Q: What does r2SCAN give for c-Ge (Fd-3m) containing 1.4×10²¹ Sn atoms per cm³ on lattice sites (3.12 at.%) (regularly spaced neutral dopants, constrained to the pristine r2SCAN cell) (remark: not checked against measurements)?
A: The calculated bandgap variation arising from impurity-induced lattice strain alone is -0.051 eV.

Task: estimate the r²SCAN on r²SCAN+rVV10 geometries result for a surface Al atom (bonded to 3 O and 2 F; 1.2 Å below the adsorbate-free surface's top heavy atom) beside reacted SiH2 (turned into FH2Si (with F from the slab, on Al)) on fluorinated (0001)-oriented α-Al2O3 slab with 15.3 F atoms per nm² in bridging positions (surface coverage 0.73 nm⁻²) (remark: other products may be lower).
Answer: net Bader charge of the aluminum atom in the ground state 2.49 e and Bader charge of Al with the core hole (hole charge included) 2.66 e

Task: estimate the r2SCAN result for F at the Ir Σ11 (113) symmetric tilt GB with [1-10] tilt axis (fcc) (one segregated atom for every 0.86 nm² of boundary) (remark: not checked against measurements).
Answer: free-surface segregation energy, ΔE_seg^FS, relative to substitutional solute in bulk Ir, for the lowest-energy site on either fracture surface (negative = segregation favored) -4.94 eV

Task: estimate the DD-RSH-CAM result for interstitial B in diamond-cubic Ge (space group Fd-3m) (remark: a lower state may be missing; the guest may have taken a host atom's site; a further charge may be stable; this method missed its lab check).
Answer: highest stable defect charge state 1 e

Q: What does HSE06 on r²SCAN geometries give for a Zn atom (bonded to 4 O at 1.94 to 2.07 Å) in amorphous InGaZnO_x (In/Ga/Zn molar ratio 1/1/4) (pristine structure from quench run 1) (remark: such values missed their lab check; a learned potential made the glass)?
A: The ⁶⁷Zn quadrupolar coupling constant C_Q is -22.6 MHz.

Q: What does LAK on r²SCAN geometries give for an In atom (bonded to 6 O at 2.12 to 2.45 Å) in amorphous indium-gallium oxide (2:1 In:Ga) (pristine structure from quench run 1) (remark: such values missed their lab check, which had only other elements; a learned potential made the glass)?
A: The ¹¹⁵In quadrupolar coupling constant C_Q is 253 MHz.

Q: What does ωB97X-D3(BJ) give for gaseous GeCl3(NHtBu)⁻ (doublet, anion of: (tert-butylamino)trichlorogermane)?
A: The Hirshfeld charge of the germanium atom is 0.28 e, the least positive chlorine partial atomic charge (Hirshfeld) is -0.38 e, the highest net charge on an individual chlorine atom from Hirshfeld population analysis is -0.28 e, the Hirshfeld charge on the tert-butylamido ligand is -0.29 e, the Hirshfeld spin population on the Ge atom is 0.45 and the lowest Hirshfeld spin population on a single Cl atom is 0.10.

Task: estimate the RPBE + a Boltzmann size-effect model result for yttrium gold silicide (YAu2Si2) (space group I4/mmm, No. 139) (Fuchs–Sondheimer p = 0, no grain-boundary scattering, averaged over orientations) (remark: not checked against measurements; its bulk resistivity comes from a calculation that missed its lab check).
Answer: ρ_film (5 nm, 295 K) 35.5 μΩ·cm, ρ_film (10 nm, 295 K) 27.4 μΩ·cm, ρ_film (20 nm, 295 K) 23.1 μΩ·cm and ρ_film (50 nm, 295 K) 20.5 μΩ·cm

Q: What does HSE06-D3//r²SCAN+rVV10 give for TaCl5 adsorbed on Si(100)-(2×1), with one H on each dimer atom (coverage 0.85 per nm², intact) (remark: not checked against measurements)?
A: The electronic adsorption energy ΔE_ads, exothermic negative is -1.00 eV.

Q: What does LDA on r²SCAN+rVV10 geometries give for a polar o-phase (Pca21) ZrO2 (101) film with 8 layers of metal ions and vacuum on both sides (polar axis c, with 1 × (O²⁻ added on the positive face and O²⁻ taken off on the negative face) per 37 Å² cell) (remark: not checked against measurements)?
A: The E(parent bulk) − E(monoclinic P21/c bulk) is 40.1 meV per cation and the vacuum level difference between the polar faces (positive minus negative) is 1.12 eV.

Task: estimate the r²SCAN+rVV10 result for the reaction SiH4(g) → SiH3* + H* (dissociative adsorption; SiH3 goes to the Ge atom and H to the Si atom) at the two atoms of one dimer (bare Si and bare Ge) on unpassivated, adsorbate-free Si(001) surface, 2×1 (cell cross-section 2.36 nm² parallel to the surface).
Answer: new Si-Ge bond length in the product 2.37 Å and new H-Si bond length in the product 1.49 Å

Q: What does r²SCAN+rVV10 give for the band of the bend of OH bonded to Si (mixed with the rock of CH3 bonded to N; the highest in wavenumber of 3 such; one mode per cell) at the reacting site after the step O-H* + HfCp(NMe2)3 → O-Hf(C5H5)(NMe2)2* + HNMe2 on Q³ α-cristobalite SiO2(101) surface (4.9 SiOH nm⁻²) (cell covering 1.6 square nanometres) (remark: not checked against measurements; the product may have lower forms)?
A: The out-of-plane IR intensity per cell is 53 km/mol.

Q: What does transition-state theory on rev-vdW-DF2//r²SCAN+rVV10 (no better than guessing on published processes) give for the initial uptake of tetrakis(dimethylamido)hafnium after the inhibitor 3-hexyne (100 Pa; a layer with a one-molecule gap in each cell wherever it stays) on bare W(110) versus β-Si3N4(0001) with 6.0 OH and 6.0 NH per nm² (precursor at 10 Pa) (remark: this method missed its lab check on sticking probabilities; first steps on ideal surfaces, not a film's selectivity; the slab has a lower form; this approach missed its lab check on selectivity; uptake on W(110) is rough)?
A: The lg of the uptake rate on W(110) relative to that on hydroxylated Si3N4, at 150 °C is -10.4, the lg of the uptake rate on W(110) relative to that on hydroxylated Si3N4, at 250 °C is -10.5 and the lg of the uptake rate on W(110) relative to that on hydroxylated Si3N4, at 350 °C is -10.2.

Q: What does ωB97X-D3(BJ) give for gaseous FeCl2(CO)3⁺ (sextet, cation of: tricarbonyldichloroiron) (remark: a ground state's spin is unsure)?
A: The Hirshfeld charge of the iron atom is 0.45 e, the charge on each chlorine atom by Hirshfeld partitioning is -0.06 e, the minimum Hirshfeld fragment charge of one carbonyl ligand is 0.21 e, the most positive Hirshfeld fragment charge of any coordinated CO is 0.25 e, the Hirshfeld spin population on the Fe atom is 3.97 and the Hirshfeld spin population on each Cl atom is 0.41.

Task: estimate the HSE06 on r²SCAN geometries result for an O atom (neighbours Ga at 1.82 Å (which has 4 O), Ga at 1.87 Å (5 O), Zn at 2.01 Å (5 O); 3.31 Å from the defect) at an O vacancy (charge +2; the missing O was bonded to 1 In, 1 Ga and 1 Zn; nearest metals In at 2.4 Å, Zn at 2.4 Å, Ga at 3.2 Å, Ga at 3.3 Å and In at 3.4 Å) in amorphous InGaZnO_x (In/Ga/Zn molar ratio 1/3/2) (remark: such values missed their lab check; a learned potential made the glass; includes a lasting rearrangement of the glass).
Answer: nuclear quadrupole coupling constant C_Q of ¹⁷O 5.90 MHz and asymmetry parameter of the nuclear quadrupole interaction 0.41

Task: estimate the transition-state theory on rev-vdW-DF2//r²SCAN+rVV10 result for the reaction MoCl5 → MoCl4* + Cl* at a full inhibitor layer of pyrrole (bound by pyrrole → C4H4N* + ½ H2; 4.6 per nm²) on Mo (110), bare (1.54 nm² periodic slab, gas held at 10 Pa) (remark: not checked against measurements; each molecule is taken to wait as the bound ion; from a constrained structure, not a true saddle; the inhibitors move aside, over an unknown barrier; the top may be a constrained point on the way into the layer; with estimated vibrations).
Answer: log10(k_rev/s⁻¹) at 400 °C 2.7